First-principles data

With r²SCAN, we obtain for a N(i) center in monoclinic HfO2 (charge +3, C1 symmetry, atom: the defect's N, with 2 O and 2 Hf as neighbours) a maximum eigenvalue of the atom's 3×3 on-site Hessian block (all other atoms frozen) of 53.3 eV/Å², a self-force constant along the middle principal axis with the rest of the lattice frozen of 47.6 eV/Å² and a minimum principal value of the onsite force-constant tensor Φ_ii (all other atoms clamped) of 11.2 eV/Å². With r²SCAN, we obtain for C on O's site next to Ga on Si's site in α-quartz SiO2 (P3221) (charge -1, C1 symmetry, atom: the defect's C, with 1 Si and 1 Ga as neighbours) a maximum eigenvalue of the atom's 3×3 on-site Hessian block (all other atoms frozen) of 40.3 eV/Å², a self-force constant along the middle principal axis with the rest of the lattice frozen of 8.67 eV/Å² and a minimum principal value of the onsite force-constant tensor Φ_ii (all other atoms clamped) of 3.41 eV/Å². Calculations on the (C(i)–N(i)) defect complex in 4H-SiC (No. 186) (4H polytype, charge +1, Cs symmetry, atom: the defect's C, with 2 C and 1 Si as neighbours) with r²SCAN yield a maximum eigenvalue of the atom's 3×3 on-site Hessian block (all other atoms frozen) of 80.9 eV/Å², a self-force constant along the middle principal axis with the rest of the lattice frozen of 51.6 eV/Å² and a minimum principal value of the onsite force-constant tensor Φ_ii (all other atoms clamped) of 10.9 eV/Å².